## Tl5GeTe4Br2 (Amm2, no. 38)
r²SCAN+rVV10 results
formation enthalpy: -0.40 eV per atom

## Ta3TeI7 (P63mc, no. 186)
r²SCAN+rVV10 results
formation enthalpy: -0.55 eV per atom

## CaCuAl3 (I4mm, no. 107)
DFT (r2SCAN) results
formation enthalpy: -0.33 eV per atom

## Sc2Ni3Ga (P63/mmc, no. 194)
DFT (r2SCAN) results
formation enthalpy: -0.60 eV per atom

## Ba2Au7Zn12 (P-6, no. 174)
DFT (r2SCAN) results
formation enthalpy: -0.36 eV per atom

## SrTaRh2 (P4/mmm)
DFT (r2SCAN) results
formation enthalpy: -0.39 eV per atom

## CrCo3Ni2 (C2/m, no. 12)
DFT (r2SCAN) results
formation enthalpy: 0.09 eV per atom

## Li2CdUCl8 (P2/m, no. 10)
r²SCAN+U results
formation enthalpy: -1.86 eV per atom

## Rb4Ca3F10 (I4/mmm, no. 139)
DFT (r2SCAN) results
formation enthalpy: -3.62 eV per atom

## K4Co3F12 (C2/m, no. 12)
r²SCAN+U results
formation enthalpy: -2.64 eV per atom

## LaMg2GaN (Cmcm, no. 63)
DFT (r2SCAN) results
formation enthalpy: -0.71 eV per atom

## Pu2OCl3 (C2/m, no. 12)
r²SCAN+U results
formation enthalpy: -2.72 eV per atom

## Mo5Cr11 (Pm)
DFT (r2SCAN) results
formation enthalpy: 0.12 eV per atom

## V3Ga2N (P4132, no. 213)
DFT (r2SCAN) results
formation enthalpy: -0.69 eV per atom

## CoNiZnAl (P4mm, no. 99)
DFT (r2SCAN) results
formation enthalpy: -0.36 eV per atom

## TiZnGa2 (P4/mmm, no. 123)
DFT (r2SCAN) results
formation enthalpy: -0.41 eV per atom